With r²SCAN, we obtain for a neutral Al vacancy (site 1 of 3) in Ga3Al3N2P4 in Pm (24-atom cell) a greatest distance moved by any host atom of 0.314 Å.

With r²SCAN, we obtain for a neutral C interstitial in Ca9Bi3N2 in P-3m1 (28-atom cell) a greatest distance moved by any host atom of 0.130 Å.